DFT results

According to r2SCAN+rVV10, a C26H22Bi2Br6S4(-113) slab [#2] (outermost layer H, subsurface H2S) has a height of occupied surface states above the valence-band maximum (VBM) of 0.54 eV, an offset of the empty surface band minimum below the bulk CBM of 0.18 eV and a directionally averaged tensile surface stress of 0.1 N/m.
According to r2SCAN, a Mg2Sr Laves phase(0001) slab (outermost layer Mg, subsurface Sr) has a work function Φ of 3.08 eV.
At the r2SCAN with HSE06 band edges level, the Li_Ca defect in TiCaTeO6 [#149] (defect formation energy minimized over growth conditions) shows a formation energy (EF = Eg/2) of 1.74 eV.
At the r2SCAN level, an AlIrY(101) slab [#62] (outermost layer YIr, subsurface Y) shows a Δz of surface Ir (positive away from the slab center) of -0.23 Å and a Δz of surface Y (positive away from the slab center) of -0.05 Å.
At the r2SCAN with HSE06 band edges level, the Tm_Mg defect in Ga2MgSiAs4 [#121] (defect formation energy minimized over growth conditions) shows a ΔEf(q = +1) with the Fermi energy at the VBM of 1.19 eV and a ΔEf(q = 0) with the Fermi energy at the VBM of 2.73 eV.
According to r2SCAN+rVV10, a BaTe2(210) slab [#62] (outermost layer Ba, subsurface 2 Te) has a Δz of surface Ba (positive away from the slab center) of -0.13 Å.
According to r2SCAN with HSE06 band edges, As on Se's site in PtSnSe [Pca21] (in the growth that favours it most) has a ΔEf(q = 0) with the Fermi energy at the VBM of 0.90 eV and a ΔEf(q = -1) with the Fermi energy at the VBM of 0.91 eV.
At the RPA+ on HSE06's orbitals level, Pt hopping between interstitial positions in InP (q = 0) shows an E_mig for diffusion in three dimensions of 0.86 eV.
According to r2SCAN, a SnHgYb(11-20) slab [#186] (outermost layer SnHgYb, subsurface SnHgYb) has a directionally averaged tensile surface stress of 1.4 N/m.
According to r2SCAN+U, a MnBaP2O7(01-1) slab [#2] (outermost layer O, subsurface O and Ba) has a height of occupied surface states above the valence-band maximum (VBM) of 0.59 eV, an offset of the empty surface band minimum below the bulk CBM of 0.15 eV and a directionally averaged tensile surface stress of -0.4 N/m.
According to r2SCAN+rVV10 with HSE06 band edges, the Se_As defect in Ag3K3As2 [#166] (defect formation energy minimized over growth conditions) (remark: further charges may be stable) has a formation energy (EF = Eg/2) of 0.87 eV.
According to HSE06, the (110) surface of Cu2ZnSiTe2S2 [C2] (ending in half a plane of Zn over Te, from the bulk band edges) has a conduction band minimum below the vacuum level of 3.14 eV.
According to r2SCAN with HSE06 band edges, the F_Se defect in marcasite-type FeSe2 has an unpaired-spin count for q = +1 of 0.00, an unpaired-spin count for q = 0 of 1, an unpaired-spin count for q = -1 of 0.00 and an unpaired-spin count for q = -2 of 1.
At the r2SCAN level, a B20 BeAu(110) slab (outermost layer Be, subsurface BeAu) shows a work function Φ of 4.64 eV.
At the HSE06 level, Lu on Hf's site next to N on O's site in monoclinic HfO2 [P21/c] (remark: the host may rearrange around Lu_Hf–N_O(+4); N_O(+5) may not be converged) shows a binding energy Eb (Lu_Hf′ + N_O^••••• ⇌ (Lu_Hf-N_O)^••••, positive if bound) of 1.33 eV.
At the DD-RSH-CAM level, the V_Li defect in Li6HoB3O9 [#14] (Wyckoff position 4e at (0.43, 0.0, 0.32)) (remark: further charges may be stable; 4f levels left out) shows a (−1/0) defect level above the top of the valence band of 2.50 eV and a (−1/0) defect level below the bottom of the conduction band of 6.62 eV.